DFT results

crystal & system & functional & remark & result \\
\hline
clean Ru(0001) surface & reaction [C6H13S]* + Ru(tmm)(CO)3 → [C6H13S]Ru(tmm)(CO)2* + CO (Ru(tmm)(CO)3 = tricarbonyl(trimethylenemethane)ruthenium) at a full inhibitor layer of hexanethiol (bound by HexSH → C6H13S* + ½ H2; 5.7 per nm²), slab cell with a surface area of 1.57 nm² & optB88-vdW//r²SCAN+rVV10 & not checked against measurements; a spectator ligand has slipped on or left its metal & reaction energy before product desorption, relative to the separated reactants 1.12 eV; ΔE, separated reactants → separated products 2.33 eV \\
surface decomposition of SiHI* to SiH* + I* on the Si termination of TiSi$_2$(111) in the C54 phase & - & r²SCAN+rVV10//rev-vdW-DF2 & not checked against measurements & ΔE$_{rxn}$ (species adsorbed separately) -0.03 eV \\
amorphous GeO2 & reaction Ge-O + HF → Ge-F + H-O of one molecule with one Ge-O bond, at one 1.77 Å bond picked for a low product, with the attacked Ge bonded to 4 O, and the leaving O to 2 Ge at an angle of 114° to the bond & PBE0-D3(BJ) on r²SCAN+rVV10 geometries & the same calculation in r2SCAN+rVV10 missed its lab check on reaction energies; a learned potential made the glass & product-state energy with the free molecule plus empty glass as the zero of energy (negative = more stable) -0.83 eV \\
the reaction SiH2Br2* → SiHBr2* + H* on Si-terminated TaSi2(10-12) & - & rev-vdW-DF2 & not checked against measurements & ΔE$_{rxn}$ (species adsorbed separately) -0.36 eV \\
a-Al$_2$O$_3$ with a surface OH coverage of 7.2 per nm² & reaction O-H* + Mo(PhEt)2 → O-Mo(PhEt)(PhEt·H)* (Mo(PhEt)2 = bis(ethylbenzene)molybdenum) at a full inhibitor layer of bis(dimethylamino)dimethylsilane (bound by SiMe2(NMe2)2 + H* → SiC4H12N* + C2H7N; 1.8 per nm²), slab cell with a surface area of 1.11 nm² & HSE06-D3(BJ)//r²SCAN+rVV10 & not checked against measurements; a spectator ligand has slipped on or left its metal; one patch of a glass that a learned potential made; the slab has a lower form & reaction energy before product desorption, relative to the separated reactants 1.20 eV \\
the reaction HCl* → Cl* + H* on Mo(321) precovered with 9.0 Cl per nm² & 1.11 nm² cell & r²SCAN+rVV10//rev-vdW-DF2 & not checked against measurements; the layer rearranges into a higher form than its reference, and a lower one may exist & ΔE$_{rxn}$ (species adsorbed separately) -1.44 eV \\
Ti(C$_6$H$_6$)$_2$(a) → Ti(C$_6$H$_6$)(a) + C$_6$H$_6$(a) at the Al-terminated Al$_3$Ti(110) surface & - & r²SCAN+rVV10//rev-vdW-DF2 & this method puts whole depositions too far uphill & ΔE$_{rxn}$ (species adsorbed separately) -1.31 eV \\
otherwise H-covered Ge(001)-(2×1) with an in-plane strain of −3.0% & reaction Cl* + H* → HCl(g) (recombinative desorption) at neighbouring atoms of two dimers in one row (Ge-Cl and Ge-H), lateral cell area of 2.41 nm² & RPBE//r²SCAN+rVV10 & not checked against measurements & net reaction energy to the desorbed, separated products 1.62 eV; reaction energy, final state = products on the surface before desorption 1.63 eV; desorption energy of the volatile product -0.01 eV \\
the reaction SiFI* → SiF* + I* on Ni/Si-terminated NiSi(010) (axes b < a < c) & - & r²SCAN+rVV10//rev-vdW-DF2 & not checked against measurements & ΔE$_{rxn}$ (species adsorbed separately) -0.32 eV \\
the reaction AlBr2* → AlBr* + Br* on Al-terminated γ-TiAl(110) & - & RPBE//rev-vdW-DF2 & this method puts whole depositions too far uphill & ΔE$_{rxn}$ (species adsorbed separately) 0.18 eV \\
methylated amorphous SiO$_2$ with 2.8 Si-CH$_3$/nm² and 1.4 OH/nm² (model of SiOCH) & reaction BuSH → SBu* + H* (by S-H scission, opening one of the surface's Si-O bonds; BuSH = butanethiol), slab cell with a surface area of 1.45 nm² & ωB97M-V//r²SCAN+rVV10 & not checked against measurements; one patch of a glass that a learned potential made; the slab may have a lower form & reaction energy before product desorption, relative to the separated reactants -0.43 eV \\
reaction C$_2$H$_5$* + O* → C$_2$H$_4$* + OH* on the Co(0001) surface & - & RPBE//rev-vdW-DF2 & not checked against measurements & ΔE$_{rxn}$ (species adsorbed separately) 0.00 eV \\
cyclo[C(CH$_2$CH$_3$)(O)CHCHCHCH]_ad → CH$_3$CH$_2$C(O)CHCHCHCH_ad on the (111) surface of Rh & - & RPBE//rev-vdW-DF2 & not checked against measurements & ΔE$_{rxn}$ (species adsorbed separately) -0.28 eV \\
Si(100)-(2×1), with one H on each dimer atom & reaction MoCl5 → MoCl5* (in which the surface's Si-Si bond parts), 1.18 nm² cell & optB88-vdW//r²SCAN+rVV10 & not checked against measurements; other bonds change too & reaction energy before product desorption, relative to the separated reactants -0.29 eV \\
bare W(110) & reaction MoF6 → MoF4* + F* + F*, 1.13 nm² cell & r²SCAN+rVV10 & not checked against measurements & ΔE, separated reactants → adsorbed products, annealed surface -5.97 eV \\
otherwise clean Si(001)-2×1 with one As atom in the nearest like top site not bonded to the site & reaction Cl* + H* → HCl(g) (recombinative desorption) at the two atoms of one dimer (Si-Cl and Si-H), lateral cell area of 2.36 nm² & HSE06-D3(BJ)//r²SCAN+rVV10 & not checked against measurements & net reaction energy to the desorbed, separated products 2.89 eV; reaction energy, final state = products on the surface before desorption 2.66 eV; desorption energy of the volatile product 0.24 eV \\